Simulation summary

[B3LYP-D4/C-PCM] NH3-aided water attack on the Si–H bond of Si(OSiH3)2(SiH3)–H in aqueous solution, modelling the native oxide of silicon, 1 M etchant, 3 more waters treated explicitly, associative channel (remark: this method missed its lab check): free energy rise between the two structures that determine the ωB97M-V barrier (25 °C) = 74.2 kJ mol⁻¹
[B3LYP-D4/C-PCM] reaction SiH2(NH2)-SiH3 + OH⁻ in water that cleaves the Si-Si bond (cluster model of Si-rich nitride), 1 M etchant, 3 more waters treated explicitly, associative channel (remark: this method missed its lab check): free energy rise between the two structures that determine the ωB97M-V barrier (25 °C) = 39.5 kJ mol⁻¹
[B3LYP-D4/C-PCM] GeH2F–SiH3 + H2O (aqueous Ge–Si cleavage, SiGe cluster model), neat H₂O, direct path not via an adduct, 3 added explicit H₂O (remark: this method missed its lab check; ωB97M-V's barriers for Ge and SiGe are far above those from measured etch rates): free energy rise between the two structures that determine the ωB97M-V barrier (25 °C) = 177.0 kJ mol⁻¹
[B3LYP-D4/C-PCM] Si–Si bond rupture in aqueous medium with F⁻ as the etching species (silicon represented by the cluster SiF3–SiH2F), 1 M etchant, 3 more waters treated explicitly, associative channel (remark: this method missed its lab check; rough, as its top isn't a saddle): free energy rise between the two structures that determine the ωB97M-V barrier (25 °C) = 92.7 kJ mol⁻¹
[B3LYP-D4/C-PCM] aqueous-phase scission of the molybdenum–oxygen bond in MoO2(OH)-OMoO2OH (a molecular model for MoO3) by the HF2⁻ ion, microsolvated with 1 extra explicit H₂O, c(etchant) = 1 mol L⁻¹, new group adds to the metal first (remark: this method missed its lab check; the metal has fewer neighbors than in many solids, so may react far more easily than its film; the metal may hold too few waters; with so few waters the barrier may be far off; ωB97M-V's barriers on metals are below measured ones; forms with a further bridge, which can be much lower, were left out): free energy rise between the two structures that determine the ωB97M-V barrier (25 °C) = 30.9 kJ mol⁻¹
[B3LYP-D4/C-PCM] aqueous HF + HCl etch step that breaks the Si-O bond of the SiO2 model cluster Si(OSiH3)3-OSiH3, reactants plus 3 explicit H2O, preformed etchant complex conc. 1 M, associative mechanism (remark: this method missed its lab check): free energy rise between the two structures that determine the ωB97M-V barrier (25 °C) = 78.9 kJ mol⁻¹
[B3LYP-D4/C-PCM] aqueous Si-C bond scission in Si(OSiH3)(OH)2-CH3 (low-k OSG cluster model) by 2 HF, reactants plus 3 explicit H2O, preformed etchant complex conc. 1 M, associative mechanism (remark: this method missed its lab check): free energy rise between the two structures that determine the ωB97M-V barrier (25 °C) = 188.1 kJ mol⁻¹
[B3LYP-D4/C-PCM] aqueous oxidation of the Si-H bond of Si-H on the dimer of a nine-atom cage cut from Si(100) and capped with H (a cluster model of silicon) by ClO⁻, 3 extra explicit H2O, [etchant] = 1 M, multistep oxidation pathway (remark: this method missed its lab check; only the oxidant's O transfer was searched, and its Cl transfer may be much faster): free energy rise between the two structures that determine the ωB97M-V barrier (25 °C) = 74.1 kJ mol⁻¹
[B3LYP-D4/C-PCM] HO2⁻ oxidation of the Si-Si bond in SiF3-SiF3, a cluster model of silicon, in water, 3 extra explicit H2O, [etchant] = 1 M, multistep oxidation pathway (remark: this method missed its lab check): free energy rise between the two structures that determine the ωB97M-V barrier (25 °C) = 23.3 kJ mol⁻¹
[B3LYP-D4/C-PCM] the aqueous cleavage of the Sn-O bond of Sn(CH3)(OH)2-OSn(OH)2CH3 (a cluster model of a tin-oxo resist) by HBr, 3 further explicit waters, etchant at 1 mol/L, its parts already together, a path on which the metal first binds the new group (remark: this method missed its lab check; the metal has fewer neighbors than in many solids, so may react far more easily than its film; the metal may hold too few waters; ωB97M-V's barriers on metals are below measured ones; forms with a further bridge, which can be much lower, were left out): free energy rise between the two structures that determine the ωB97M-V barrier (25 °C) = 28.2 kJ mol⁻¹
[B3LYP-D4/C-PCM] Ti–O bond cleavage in Ti(OH)3-OTi(OH)3 (a cluster model of TiO2) by H3PO4 in aqueous solution, 1 M etchant, no further explicit water, pathway beginning with the metal binding the incoming group (remark: this method missed its lab check; the metal has fewer neighbors than in many solids, so may react far more easily than its film; the metal may hold too few waters; ωB97M-V's barriers on metals are below measured ones; forms with a further bridge, which can be much lower, were left out): free energy rise between the two structures that determine the ωB97M-V barrier (25 °C) = 59.5 kJ mol⁻¹
[B3LYP-D4/C-PCM] wet-etch reaction in which aqueous F⁻ breaks the Si-H bond of a Si(SiH3)(SnH3)(OH)-H cluster modeling SiGeSn, 1 M etchant, 3 more waters treated explicitly, associative channel (remark: this method missed its lab check): free energy rise between the two structures that determine the ωB97M-V barrier (25 °C) = 95.9 kJ mol⁻¹
[B3LYP-D4/C-PCM] aqueous-phase scission of the niobium–oxygen bond in NbO(OH)2-ONbO(OH)2 (a molecular model for Nb2O5) by the HF2⁻ ion, plus 3 explicit H2O, etchant conc. 1 M, route beginning with attachment of the incoming group to the metal (remark: this method missed its lab check; rough, as its top isn't a saddle; the metal has fewer neighbors than in many solids, so may react far more easily than its film; the metal may hold too few waters; ωB97M-V's barriers on metals are below measured ones; forms with a further bridge, which can be much lower, were left out): free energy rise between the two structures that determine the ωB97M-V barrier (25 °C) = 49.7 kJ mol⁻¹
[B3LYP-D4/C-PCM] aqueous-phase rupture of the Ge–N linkage in GeF3-NHGe(OH)3, a molecular model of surface-oxidised germanium nitride, by water alone, +3 explicit H2O, pure H2O, associative (remark: this method missed its lab check): free energy rise between the two structures that determine the ωB97M-V barrier (25 °C) = 43.9 kJ mol⁻¹
[B3LYP-D4/C-PCM] the aqueous cleavage of the Si-N bond of Si(OH)3-NHSiH3 (a cluster model of silicon nitride) by acid hydrolysis with H3O⁺, 2 further explicit waters, etchant at 1 mol/L, associative path (remark: this method missed its lab check; ωB97M-V's Si-N barriers are far below those from measured etch rates): free energy rise between the two structures that determine the ωB97M-V barrier (25 °C) = 45.4 kJ mol⁻¹
[B3LYP-D4/C-PCM] Si cluster model SiH(SiH3)2-H undergoing Si-H oxidation by aqueous HO2⁻, 6 extra explicit H2O, [etchant] = 1 M, multistep oxidation pathway (remark: this method missed its lab check): free energy rise between the two structures that determine the ωB97M-V barrier (25 °C) = 90.7 kJ mol⁻¹
[B3LYP-D4/C-PCM] Si(OSiH3)F2–OSiH3 + H2O (aqueous Si–O cleavage, SiO2 cluster model), +4 explicit H2O, pure H2O, associative (remark: this method missed its lab check): free energy rise between the two structures that determine the ωB97M-V barrier (25 °C) = 49.9 kJ mol⁻¹
[B3LYP-D4/C-PCM] acidic Ge–Se hydrolysis (cluster: GeH2(OH)-SeGeH3, model for: GeSe, etchant: aq. H3O⁺), 1 M etchant, 3 more waters treated explicitly, associative channel (remark: this method missed its lab check; probably too high, as the hydronium must stay beside the bond): free energy rise between the two structures that determine the ωB97M-V barrier (25 °C) = 86.0 kJ mol⁻¹
[B3LYP-D4/C-PCM] acidic Ti–O hydrolysis (cluster: Ti(OH)3-OTi(OH)3, model for: TiO2, etchant: aq. H3O⁺), hydrolysis in 1 M etchant with 3 extra explicit solvent waters (remark: this method missed its lab check; the metal has fewer neighbors than in many solids, so may react far more easily than its film; the metal may hold too few waters; ωB97M-V's barriers on metals are below measured ones; forms with a further bridge, which can be much lower, were left out): free energy rise between the two structures that determine the ωB97M-V barrier (25 °C) = 50.1 kJ mol⁻¹
[B3LYP-D4/C-PCM] aqueous Si-O bond scission in Si(CH3)2(OH)-OSiH3 (low-k OSG cluster model) by 2 HF, reactants plus 3 explicit H2O, preformed etchant complex conc. 1 M, associative mechanism (remark: this method missed its lab check): free energy rise between the two structures that determine the ωB97M-V barrier (25 °C) = 87.3 kJ mol⁻¹
[B3LYP-D4/C-PCM] Ge–Ge bond cleavage by water in the Ge cluster model Ge(GeH3)(OH)F-GeH3 in the aqueous phase, +3 explicit H2O, pure H2O, associative (remark: this method missed its lab check; ωB97M-V's barriers for Ge and SiGe are far above those from measured etch rates): free energy rise between the two structures that determine the ωB97M-V barrier (25 °C) = 147.6 kJ mol⁻¹
[B3LYP-D4/C-PCM] attack of aqueous HF on Si(SiH3)3–H (molecular model of Si) with Si–H bond rupture, 1 M etchant, 4 more waters treated explicitly, associative channel (remark: this method missed its lab check): free energy rise between the two structures that determine the ωB97M-V barrier (25 °C) = 107.1 kJ mol⁻¹
[B3LYP-D4/C-PCM] wet-etch step in which aqueous HF2⁻ breaks the Si-H bond of the silicon model cluster Si(SiH3)3-H, 1 M etchant, 4 more waters treated explicitly, associative channel (remark: this method missed its lab check): free energy rise between the two structures that determine the ωB97M-V barrier (25 °C) = 100.2 kJ mol⁻¹
[B3LYP-D4/C-PCM] the aqueous cleavage of the Zn-O bond of Zn(OH)(H2O)2-OZn(OH)(H2O)2 (a cluster model of an oxide of In, Ga, Zn or Sn, such as IGZO or ITO) by H2SO4, 3 further explicit waters, etchant at 1 mol/L, its parts already together, a path on which the metal first binds the new group (remark: this method missed its lab check; the metal has fewer neighbors than in many solids, so may react far more easily than its film; the metal may hold too few waters; ωB97M-V's barriers on metals are below measured ones; forms with a further bridge, which can be much lower, were left out): free energy rise between the two structures that determine the ωB97M-V barrier (25 °C) = 33.1 kJ mol⁻¹
[B3LYP-D4/C-PCM] aqueous cleavage of the Si-O bond of Si(OH)3-OSO2OH (a cluster model of SiO2 in sulfuric acid) by H3PO4 with H3O⁺, reactants plus 3 explicit H2O, preformed etchant complex conc. 1 M, associative mechanism (remark: this method missed its lab check): free energy rise between the two structures that determine the ωB97M-V barrier (25 °C) = 51.4 kJ mol⁻¹
[B3LYP-D4/C-PCM] wet chemical oxidation of the Si-Si bond in silicon (cluster model SiH(SiH3)F-SiH3) by aqueous HO2⁻, 3 extra explicit H2O, [etchant] = 1 M, multistep oxidation pathway (remark: this method missed its lab check; another of the molecules may react from a side branch more easily): free energy rise between the two structures that determine the ωB97M-V barrier (25 °C) = 20.6 kJ mol⁻¹
[B3LYP-D4/C-PCM] aqueous-phase scission of the tin–oxygen bond in Sn(OH)2F-OSn(OH)3 (a molecular model for SnO2) by the HF2⁻ ion, plus 3 explicit H2O, etchant conc. 1 M, route beginning with attachment of the incoming group to the metal (remark: this method missed its lab check; the metal has fewer neighbors than in many solids, so may react far more easily than its film; the metal may hold too few waters; ωB97M-V's barriers on metals are below measured ones; forms with a further bridge, which can be much lower, were left out): free energy rise between the two structures that determine the ωB97M-V barrier (25 °C) = 84.4 kJ mol⁻¹
[B3LYP-D4/C-PCM] attack of an F⁻ ion on GeH(GeH3)F–H (a cluster mimicking germanium) with Ge–H bond cleavage under aqueous conditions, 1 M etchant, 3 more waters treated explicitly, associative channel (remark: this method missed its lab check; a lower path may exist; ωB97M-V's barriers for Ge and SiGe are far above those from measured etch rates): free energy rise between the two structures that determine the ωB97M-V barrier (25 °C) = 165.4 kJ mol⁻¹
[B3LYP-D4/C-PCM] aqueous cleavage of the Ti-N bond of Ti(NH2)3-NHTi(NH2)3 (a cluster model of a nitrogen-rich nitride of Ti) by HF with H3O⁺, route starting with metal binding of the new group, in 1 M pre-associated etchant with 3 extra explicit solvent waters (remark: this method missed its lab check; the metal has fewer neighbors than in many solids, so may react far more easily than its film; the metal may hold too few waters; ωB97M-V's barriers on metals are below measured ones; forms with a further bridge, which can be much lower, were left out): free energy rise between the two structures that determine the ωB97M-V barrier (25 °C) = 34.9 kJ mol⁻¹
[B3LYP-D4/C-PCM] Sc–O bond cleavage in Sc(OH)2(H2O)-OSc(OH)2(H2O) (a cluster model of Sc2O3) by HCl in aqueous solution, route starting with metal binding of the new group, in 1 M pre-associated etchant with 3 extra explicit solvent waters (remark: this method missed its lab check; the metal has fewer neighbors than in many solids, so may react far more easily than its film; the metal may hold too few waters; ωB97M-V's barriers on metals are below measured ones; forms with a further bridge, which can be much lower, were left out): free energy rise between the two structures that determine the ωB97M-V barrier (25 °C) = 39.9 kJ mol⁻¹
[B3LYP-D4/C-PCM] Al-N bond breaking by F⁻(aq) in AlN modeled as an AlCl2(H2O)-NHAl(OH)2(H2O) cluster, plus 3 explicit H2O, etchant conc. 1 M, route beginning with attachment of the incoming group to the metal (remark: this method missed its lab check; the metal has fewer neighbors than in many solids, so may react far more easily than its film; the metal may hold too few waters; ωB97M-V's barriers on metals are below measured ones; forms with a further bridge, which can be much lower, were left out): free energy rise between the two structures that determine the ωB97M-V barrier (25 °C) = 44.6 kJ mol⁻¹
[B3LYP-D4/C-PCM] attack of the HO2⁻ anion on the Si-N bond of the silicon nitride model cluster Si(NH2)F2-NHSiH3 in aqueous solution, cleaving it with the O-O bond of the anion preserved, 1 M etchant, 3 more waters treated explicitly, associative channel (remark: this method missed its lab check; ωB97M-V's Si-N barriers are far below those from measured etch rates): free energy rise between the two structures that determine the ωB97M-V barrier (25 °C) = 39.3 kJ mol⁻¹